Sc$_{4}$AuC$_{2}$S (P-6m2, #187) | r²SCAN | avg. Bader vol. (Sc): 10.1 Å3 | avg. Bader vol. (Au): 28.6 Å3 | avg. Bader vol. (C): 18.1 Å3 | avg. Bader vol. (S): 23.4 Å3
Mn2PaO6 (I4/mmm) | r²SCAN+U | g(E$_{F}$): 0.15 per eV per atom